Calculated properties

Pt₂AgIn₄ in R3̄m, no. 166 / PBEsol / bulk modulus K: 91 GPa
C₁₄H₈Se₂ in P2₁/c, no. 14, under biaxial strain of +2% in the (100) plane / rVV10 / E_strained − E_unstrained: 0.668 meV/atom / mean biaxial stress (tension positive): 0.418 GPa
AuTaH₆ in R3̄m, no. 166 / r2SCAN / E_f: 0.5 eV/atom
SrBiFeNbO₆ in R3, no. 146 / r2SCAN / E_f: -2.3 eV/atom
ScInGe in Cmcm, no. 63 / PET-OMat-S (machine-learned potential) / bulk modulus K: 70 GPa
RbTaCl₆ in C2/m, no. 12 / HSE06 / E_f: -1.6 eV/atom [experiment: RbTaCl6 (phase not stated): formation enthalpy -1363.9 kJ/mol (single crystal, 298 K)]
CdO in Fm-3m, +2% biaxial strain in the (001) plane, other dimensions held / HSE06 (remark: doubtful) / theoretical lowest direct bandgap: 1.984 eV [experiment: CdO (Fm-3m): smallest direct gap 2.22 eV (polycrystal, optical, degenerate n-type, annealed at 800 C, Burstein-shifted, photocurrent spectroscopy)]
Ba₄SrCdN₂Bi₂ in Cmmm, no. 65 / PBEsol (remark: without LO-TO splitting) / ω_max(Γ): 438 1/cm
In₅AsAlP₇ in R3m, no. 160, under biaxial strain of -3% in the (0001) plane / PBEsol / mean atomic volume: 23 Å^3/atom
FeCo₂Ni in I4̄m2, no. 119 / LDA / mean density of states in a window of roughly ±0.2 eV centred on E_F: 1.007 states/eV per atom / Fermi-surface average of v_F: 2.751 10⁵ m/s / spin polarization near E_F: -26.08 % / max. atomic spin moment m_s: 2.437 μ_B / magnetocrystalline anisotropy energy (positive for an easy axis): 0.036 meV/atom / MAE per unit volume (positive for easy-axis anisotropy): 0.572 MJ/m³
Co₂HfSi₂ in I4/mmm, no. 139, +3% strain applied along the [110] axis / r2SCAN / mean atomic volume: 13 Å^3/atom
CuSnNS in R3̄m, no. 166 / r2SCAN / E_f: 0.0 eV/atom